DFT results

The (110) surface plane of Heusler SnPd2Sc (Fm-3m) (t_film = 9.2 Å) was studied in hybrid DFT (HSE06), where its electronic density of states near the Fermi level (within about 0.2 eV) equals 0.467 states/eV per atom.
Within v2-sregTM, the (010) surface of WMo (Amm2) (8.9 Å film) (remark: doubtful) is found to have an electronic density of states near the Fermi level (within about 0.2 eV) of 0.864 states/eV per atom.